First-principles data

- cubic AlAs(110) covered by cubic NaF(100): r2SCAN+rVV10 work of separation 0.468 J/m2, shortest interatomic distance across the interface 1.79 Å, interface dipole -2.11 eV
- cubic SrTiO3(100) covered by tetragonal ZnGa2Se4(100): r2SCAN+rVV10 work of separation 0.319 J/m2, shortest interatomic distance across the interface 3.01 Å, interface dipole 0.685 eV
- L21 Ni2TiIn: DFT (PBEsol) incompressibility 167 GPa
- P42/nmc ZrO2(001) on Fm-3m GeTe(110), fit 3: r2SCAN+rVV10 work of separation 0.428 J/m2, shortest interatomic distance across the interface 2.04 Å, interface dipole -0.273 eV
- cubic CdS(100) covered by cubic NdPt2(100): r2SCAN+rVV10 (remark: this method failed a lab check: work of separation) work of separation 1.89 J/m2
- cubic GaN(111)A deposited on hexagonal AlN(0001)B: r2SCAN+rVV10 with HSE06 band edges valence-band offset (GaN minus AlN) 1.22 eV, conduction-band offset (GaN minus AlN) -1.42 eV [experiment: the interface of GaN with AlN: valence band offset 0.57 eV (GaN's edge is the higher, film, AlN/GaN growth order, on SiC or Al2O3, in situ XPS); the interface of GaN with AlN (wurtzite): conduction band offset 2 eV (in size, (0001) face)]
- cubic BeSe(110) covered by cubic LiCl(100), lattice match 2: r2SCAN+rVV10 work of separation 0.346 J/m2, shortest interatomic distance across the interface 2.13 Å, interface dipole -1.19 eV
- Y2BiInTa2O12 [P2/c]: DFT (PBEsol) shear modulus μ 58 GPa, E 149 GPa